| Compound | System | Method | Remark | Maximum Co-N bond length within the adsorbate [Å] |
|---|---|---|---|---|
| Co(iPr-amd)2 adsorbed on Si-terminated CoSi2(111) precovered with 6.1 Co per nm² | 1.49 nm² cell, iPr-amd: N,N'-diisopropylacetamidinate | rev-vdW-DF2 | the program warned about an electronic state | 2.21 |